Simulation summary

- BaN₆ (barium azide) in P6₃/m, No. 176: r²SCAN maximum atomic magnetic moment μ_max 0.11 μ_B, μ_0M_s 0.13 T, magnitude of the spin polarisation P at the Fermi energy 85 %, energy by which FM order is favored over the best competing order 9 meV per magnetic atom
- Bi₂ScAlO₆ in R3, No. 146: G0W0 with spin-orbit coupling calculated band gap 4.01 eV
- PbHgI₄ in C2/m, No. 12: rev-vdW-DF2 net magnetic moment μ 0.00 μB/atom
- Cs₂MoS₄ (cesium tetrathiomolybdate) in Pnma, No. 62: r2SCAN+rVV10 net magnetic moment μ 0.00 μB/atom
- Co₃OsSb₁₂ in R3̄, No. 148, temperature: 1200: PET-MAD, by classical dynamics at 300 K linear thermal expansion coefficient at room temperature from molecular dynamics with a universal interatomic potential 8.5 ×10⁻⁶ K⁻¹
- KBe(CO3)F in P3: r²SCAN net magnetic moment μ 0.00 μB/atom
- NaLiNiH₅ in Pmmm, No. 47: r²SCAN calculated density 2.14 g cm⁻³, signed distance to the hull of all other phases (positive above) 26 meV per atom, cohesive energy E_c 2.64 eV per atom, DOS(E_F) 0.08 per eV per atom
- LiPtZnAl in F-43m: GGA-PBEsol ω_ln 14.3 meV, London penetration depth λ_L in the clean limit 28 nm, coherence length ξ of the defect-free superconductor 10082 nm, product λ⟨ω²⟩ of EPC constant and mean square phonon frequency 193 meV²
- GdReH₉ in P6̄m2, No. 187: r²SCAN maximum atomic magnetic moment μ_max 6.98 μ_B, μ_0M_s 0.00 T, magnitude of the spin polarisation P at the Fermi energy 0.0 %, energy by which FM order is favored over the best competing order -5 meV per magnetic atom
- NaSmSe₂ in R3m, No. 160: r2SCAN+rVV10 (remark: 4f moments left out) net magnetic moment μ 0.00 μB/atom
- Cs₂BeTiO₄ in Imm2, No. 44: r²SCAN mean atomic volume 20.1 Å³/atom
- HgCd₂S₃ in P3m1, No. 156: r2SCAN+rVV10 E_f -0.47 eV per atom